| compound | space group | theory | bulk modulus B_0 [GPa] | observed |
|---|---|---|---|---|
| h-BN | P63/mmc | r²SCAN+rVV10 | 145 | bulk modulus 36.7 GPa (h-BN) |
| Cu2SiO4 | No. 132 | r²SCAN+U | 119 | - |
| Ru3GaGe2 | No. 123 | r2SCAN | 231 | - |
| cobalt metaborate (CoB2O4) | No. 1 | r²SCAN+U | 179 | - |
| Cu2MgMn3O8 | No. 212 | r²SCAN+U | 166 | - |
| GaSnO2 | No. 166 | r2SCAN | 147 | - |
| barium antimonate (BaSb2O6) | No. 162 | r²SCAN+rVV10 | 100 | - |
| Mg4Ti3VN8 | No. 194 | r2SCAN | 220 | - |